Q: What does r2SCAN give for Na3(HPO4)(H2PO4) [P1]?
A: The density ρ is 2.27 g cm⁻³, the energy relative to competing phases is 37 meV atom⁻¹ and the E_coh is 4.49 eV per atom.

Task: estimate the PBE result for Ca2Pr7Cu2Bi9 [P-3] (remark: 4f moments left out).
Answer: net magnetization 0.0 Bohr magnetons per atom